Simulation summary

We ran HSE06 on Sc6AlSn (space group P4/mmm) and found that its volume is 22.6 Å^3/atom. We ran LDA on Co5Zr (space group F-43m, No. 216) and found that its volume is 11.7 Å^3/atom. When C2H4N2S2 (space group P21/c, No. 14) is calculated with r2SCAN+D4, the volume is 12.3 Å^3/atom. We ran PET-OMat-S (machine-learned potential) on PbRhIrSc3 (space group P4mm, No. 99) and found that its volume is 19.6 Å^3/atom. When Au2InSb (space group P-1, No. 2) is calculated with r²SCAN, the volume is 22.1 Å^3/atom. When CuNa2SbS4 (space group Amm2, No. 38) ((001) plane strained biaxially by +3%) is calculated with MACE-MPA-0 (machine-learned potential) (remark: doubtful: it relaxed to a cell whose proportions differ from the given one's by over 8%), the volume is 25.5 Å^3/atom. When Sc2In2GaN5 (space group R3m) (at 10 GPa) is calculated with PBEsol, the volume is 10.9 Å^3/atom. We ran PET-MAD-S 1.6 (machine-learned potential) on BeCd3Se4 (space group R3m, No. 160) and found that its volume is 25.8 Å^3/atom.